When a Ga3In8Pd2Ni26MgN8(001) slab (space group Pm) is calculated with r²SCAN (remark: on the MgNi2In3 side of (001), C next to Ni, O to Mg and Ni), the Ea(CO2(g) dissociative adsorption, r2SCAN) is 0.14 eV, the dissociation barrier of adsorbed CO2 (r2SCAN) is 0.75 eV and the transition-state (TS) energy for CO2 splitting at the r2SCAN level is 0.14 eV.

When a GaIn5Rh3Te(100) slab (space group Fmm2) is calculated with r²SCAN (remark: on (100), C next to Rh, O to In), the Ea(CO2(g) dissociative adsorption, r2SCAN) is 0.67 eV, the dissociation barrier of adsorbed CO2 (r2SCAN) is 0.83 eV and the transition-state (TS) energy for CO2 splitting at the r2SCAN level is 0.67 eV.

When the (112) surface of Li2Pd4GeSi (space group P4/mmm) is calculated with r²SCAN (remark: on (112), C next to Pd, O to Li and Si), the Ea(CO2(g) dissociative adsorption, r2SCAN) is 0.06 eV, the dissociation barrier of adsorbed CO2 (r2SCAN) is 0.59 eV and the transition-state (TS) energy for CO2 splitting at the r2SCAN level is 0.06 eV.

We ran r²SCAN on a BiSnRh4(120) slab (space group Pmn21) (remark: on (120), next to Rh) and found that its Ea(CO2(g) dissociative adsorption, r2SCAN) is 0.48 eV, its dissociation barrier of adsorbed CO2 (r2SCAN) is 0.90 eV and its transition-state (TS) energy for CO2 splitting at the r2SCAN level is 0.48 eV.